Simulation summary

gas-phase dissociative electron attachment e⁻ + Si(O)Me → SiMe + O⁻
functional: ωB97M-V//ωB97X-D3(BJ)
remark: not checked against measurements
thermochemical threshold energy at 0 K: 4.61 eV

the gas-phase dissociative ionization e⁻ + TiCp(OMe)3 → TiCp(OMe)2⁺ + OCH3 + 2 e⁻
functional: PBE0-D3(BJ)//ωB97X-D3(BJ)
remark: not checked against measurements
thermochemical threshold energy at 0 K: 9.73 eV

dissociative electron attachment to gas-phase NbCl5(AsH3) yielding NbCl4(AsH3)⁻ + Cl
functional: B2GP-PLYP-D3(BJ)//ωB97X-D3(BJ)
remark: not checked against measurements
thermochemical threshold energy at 0 K: 0.62 eV

dissociative electron attachment to gas-phase Rh(NH2)3 forming NH2⁻ and Rh(NH2)2
functional: PBE0-D3(BJ)//ωB97X-D3(BJ)
remark: not checked against measurements
thermochemical threshold energy at 0 K: 2.32 eV

gas-phase ion-pair formation e⁻ + ZrF4(PMe3) → ZrF4⁻ + PMe3⁺ + e⁻
functional: r2SCAN-D4//ωB97X-D3(BJ)
remark: not checked against measurements
thermochemical threshold energy at 0 K: 7.79 eV

gas-phase dissociative ionization e⁻ + GeHEt3 → GeHEt2⁺ + C2H5 + 2 e⁻
functional: ωB97M-V//ωB97X-D3(BJ)
remark: not checked against measurements
thermochemical threshold energy at 0 K: 9.73 eV

the gas-phase dissociative ionization e⁻ + ZrH2F → ZrHF⁺ + H + 2 e⁻
functional: CCSD(T)//ωB97X-D3(BJ)
remark: not checked against measurements
thermochemical threshold energy at 0 K: 10.24 eV

gas-phase dissociative electron attachment e⁻ + ZnMe(OH) → Zn(OH)⁻ + CH3
functional: B2GP-PLYP-D3(BJ)//ωB97X-D3(BJ)
remark: not checked against measurements
thermochemical threshold energy at 0 K: 1.66 eV

gas-phase dissociative electron attachment e⁻ + Ru(allyl)Cl(CO)2 → Ru(allyl)Cl(CO)⁻ + CO
functional: r2SCAN-D4//ωB97X-D3(BJ)
remark: not checked against measurements
thermochemical threshold energy at 0 K: -0.26 eV

gas-phase electron-impact dissociative ionization e + BFCl2 → BCl2⁺ + F + 2e
functional: CCSD(T)//ωB97X-D3(BJ)
remark: not checked against measurements
thermochemical threshold energy at 0 K: 14.43 eV

gas-phase dissociative ionization e⁻ + IrMe3 → IrMe2⁺ + CH3 + 2 e⁻
functional: B2GP-PLYP-D3(BJ)//ωB97X-D3(BJ)
remark: not checked against measurements; includes a large, rough spin-orbit shift
thermochemical threshold energy at 0 K: 10.62 eV

gas-phase dissociative electron attachment e⁻ + PH2(NMe2) → PH(NMe2) + H⁻
functional: r2SCAN-D4//ωB97X-D3(BJ)
remark: not checked against measurements
thermochemical threshold energy at 0 K: 2.30 eV

electron-induced heterolysis of gas-phase Ag(PH3) into the Ag anion and the PH3 cation
functional: CCSD(T)//ωB97X-D3(BJ)
remark: not checked against measurements
thermochemical threshold energy at 0 K: 8.72 eV

gas-phase negative ion formation via e⁻ + WFCl2 → WFCl + Cl⁻
functional: PBE0-D3(BJ)//ωB97X-D3(BJ)
remark: not checked against measurements; includes a large, rough spin-orbit shift; a ground state's spin is unsure
thermochemical threshold energy at 0 K: 0.95 eV

process MoBr(g) + e⁻ → Mo⁺(g) + Br(g) + 2e⁻
functional: PBE0-D3(BJ)//ωB97X-D3(BJ)
remark: not checked against measurements; includes a large, rough spin-orbit shift
thermochemical threshold energy at 0 K: 10.40 eV

the gas-phase ion-pair formation e⁻ + NbO2F → NbOF⁺ + O⁻ + e⁻
functional: ωB97M-V//ωB97X-D3(BJ)
remark: not checked against measurements; unsure, as CCSD(T) disagrees
thermochemical threshold energy at 0 K: 13.13 eV

the gas-phase ion-pair formation e⁻ + Zr(MeCp)2Me(OMe) → Zr(MeCp)2(OMe)⁺ + CH3⁻ + e⁻
functional: ωB97M-V//ωB97X-D3(BJ)
remark: not checked against measurements
thermochemical threshold energy at 0 K: 7.91 eV

the gas-phase dissociative ionization e⁻ + AlH2(vinyl) → AlH2 + C2H3⁺ + 2 e⁻
functional: ωB97M-V//ωB97X-D3(BJ)
remark: not checked against measurements
thermochemical threshold energy at 0 K: 12.42 eV

the gas-phase dissociative electron attachment e⁻ + AlF3 → AlF2⁻ + F
functional: r2SCAN-D4//ωB97X-D3(BJ)
remark: not checked against measurements
thermochemical threshold energy at 0 K: 4.71 eV

gas-phase dissociative electron attachment e⁻ + HfCp(OH) → HfCp + OH⁻
functional: r2SCAN-D4//ωB97X-D3(BJ)
remark: not checked against measurements
thermochemical threshold energy at 0 K: 4.10 eV

the gas-phase ion-pair formation e⁻ + V(vinyl)Cl3 → V(vinyl)Cl2⁺ + Cl⁻ + e⁻
functional: CCSD(T)//ωB97X-D3(BJ)
remark: not checked against measurements; some of this molecule's thresholds have a large triples correction; a ground state's spin is unsure
thermochemical threshold energy at 0 K: 7.95 eV

gas-phase ion-pair formation e⁻ + MnCp → Mn⁺ + Cp⁻ + e⁻
functional: PBE0-D3(BJ)//ωB97X-D3(BJ)
remark: not checked against measurements
thermochemical threshold energy at 0 K: 7.99 eV

gas-phase DEA channel HNiPr2 + e⁻ → CH3CHNHCH(CH3)2⁻ + CH3, parent molecule: diisopropylamine
functional: r2SCAN-D4//ωB97X-D3(BJ)
remark: not checked against measurements
thermochemical threshold energy at 0 K: 3.52 eV

gas-phase dissociative electron attachment e⁻ + SiH3(dmp) → SiH3⁻ + dmp, dmp: 3-dimethylaminopropyl
functional: ωB97M-V//ωB97X-D3(BJ)
remark: not checked against measurements
thermochemical threshold energy at 0 K: 2.28 eV

gas-phase dissociative ionization e⁻ + Ta(NtBu)(NEtMe)3 → Ta(NtBu)(NEtMe)2 + NEtMe⁺ (rearranged) + 2 e⁻
functional: B2GP-PLYP-D3(BJ)//ωB97X-D3(BJ)
remark: not checked against measurements
thermochemical threshold energy at 0 K: 9.32 eV

gas-phase dissociative ionization e⁻ + Al(allyl)Me2 → AlMe2⁺ + allyl + 2 e⁻
functional: B2GP-PLYP-D3(BJ)//ωB97X-D3(BJ)
remark: not checked against measurements
thermochemical threshold energy at 0 K: 8.99 eV

gas-phase ion-pair dissociation e⁻ + WCl3Br → WCl3⁺ + Br⁻ + e⁻
functional: CCSD(T)//ωB97X-D3(BJ)
remark: not checked against measurements; a ground state's spin is unsure
thermochemical threshold energy at 0 K: 8.12 eV

dissociative electron attachment to gas-phase ZrF(OH)3 forming OH⁻ and ZrF(OH)2
functional: PBE0-D3(BJ)//ωB97X-D3(BJ)
remark: not checked against measurements
thermochemical threshold energy at 0 K: 3.70 eV

the gas-phase dissociative electron attachment e⁻ + Fe(C2Me2)(CO)3 → Fe(CO)3⁻ + MeC≡CMe, C2Me2: 2-butyne
functional: ωB97M-V//ωB97X-D3(BJ)
remark: not checked against measurements; the double hybrid and the other functionals disagree; a ground state's spin is unsure
thermochemical threshold energy at 0 K: 0.28 eV

gas-phase ion-pair dissociation e⁻ + GaH(NH2)2 → Ga(NH2)2⁺ + H⁻ + e⁻
functional: ωB97M-V//ωB97X-D3(BJ)
remark: not checked against measurements
thermochemical threshold energy at 0 K: 9.37 eV

the gas-phase dissociative ionization e⁻ + SnCl2(NMe2)2 → SnCl2(NMe2) + NMe2⁺ + 2 e⁻
functional: B2GP-PLYP-D3(BJ)//ωB97X-D3(BJ)
remark: not checked against measurements; a ground state's spin is unsure; the ion is taken intact, though it has a lower isomer
thermochemical threshold energy at 0 K: 10.98 eV

dissociative electron attachment to gas-phase CrO2Cl2 yielding CrOCl2⁻ + O
functional: B2GP-PLYP-D3(BJ)//ωB97X-D3(BJ)
remark: not checked against measurements; the double hybrid and the other functionals disagree
thermochemical threshold energy at 0 K: 3.10 eV